Calculated properties

stannite-type Cu₂HgSnSe₄, vanadium-for-Sn substitution, 1-in-5 replacement by rMS-RPBEl (remark: doubtful: it includes the strain energy of another functional's geometry) => energy of substitution -0.36 eV
tetragonal Zr₂TaRh (P4/mmm, #123), Hf(Ta), 1-in-8 replacement by DFT-HSE06 (remark: doubtful: it includes the strain energy of another functional's geometry) => energy of substitution -0.07 eV
epsilon-FeSi (P213), Ag substituting for Fe, 1 in 32 by optPBE-vdW (remark: doubtful) => energy of substitution 2.83 eV
tetragonal NiAl₈ (I4/mmm, #139), Si(Al) (next to 11 Al and 1 Ni), 1-in-24 replacement by DFT-HSE06 (remark: doubtful) => energy of substitution 0.40 eV
hexagonal Mg₃BN₃, Sb(B), 1-in-6 replacement by MACE-MPA-0 (machine-learned potential) => energy of substitution 4.08 eV
cubic Fe₃Ge (Pm3̄m, #221), Ta(Ge), 1-in-8 replacement by DFT-PBEsol => energy of substitution 0.64 eV
rhombohedral AgBS₂ (R3c, #161), Sb(S) (4-fold site), 1-in-12 replacement by DFT-r2SCAN => energy of substitution 2.43 eV
InGa3P3Sb (Pm), Pb substituting for In, 1 in 4 by mBEEF (remark: doubtful: it includes the strain energy of another functional's geometry) => energy of substitution 1.51 eV
tetragonal YIr₄B₄ (P4₂/n, #86), S(B), 1-in-16 replacement by MACE-MPA-0 (machine-learned potential) => energy of substitution 1.32 eV
trigonal HfZr₂PtTe₈ (P3m1, #156), Se(Te) (site 3 of 8), 1-in-32 replacement by vdW-DF-C09 (remark: doubtful: it includes the strain energy of another functional's geometry) => energy of substitution -0.68 eV
tetragonal MnFe₂Co₂Ni₇ (P4/mmm, #123), Al(Co), 1-in-8 replacement by DFT-PBEsol => energy of substitution -1.12 eV
Hf4FeGa (P4/mcc), Pb substituting for Ga, 1 in 4 by MACE-MPA-0 (machine-learned potential) => energy of substitution 1.18 eV
orthorhombic Sr₃Sn₅ (Cmcm, #63), Ga(Sn) (11-fold site), 1-in-20 replacement by r²SCAN+SOC (remark: doubtful: it includes the strain energy of another functional's geometry) => energy of substitution 0.12 eV
YAsTe (Pnma), Sb substituting for Te, 1 in 8 by DFT-r2SCAN (remark: doubtful) => energy of substitution 1.63 eV
monoclinic LaZn₃In (C2/m, #12), Ga(Zn) (4-fold site), 1-in-18 replacement by DFT-HSE06 => energy of substitution -0.45 eV
PtMn (P4/mmm), V substituting for Pt, 1 in 16 by AM05 (remark: doubtful: it includes the strain energy of another functional's geometry) => energy of substitution 1.21 eV